Simulation summary

a two-atom system of uncharged Ge and In in free space (lowest electronic state found, classical scattering by the repulsive part of the potential, by centre-of-mass energy) was studied in scalar-relativistic Hartree-Fock (remark: not checked against measurements), where its momentum-transfer cross section at 100 eV equals 4.56 Å², its momentum-transfer cross section at 300 eV equals 2.93 Å² and its momentum-transfer cross section at 1000 eV equals 1.62 Å².
Within scalar-relativistic MP2, a two-atom system of uncharged In and Ba in free space (lowest electronic state found, classical scattering by the repulsive part of the potential, by centre-of-mass energy) (remark: not checked against measurements) is found to have a momentum-transfer cross section at 100 eV of 5.95 Å², a momentum-transfer cross section at 300 eV of 3.73 Å², a momentum-transfer cross section at 1000 eV of 2.11 Å² and a momentum-transfer cross section at 3000 eV of 1.13 Å².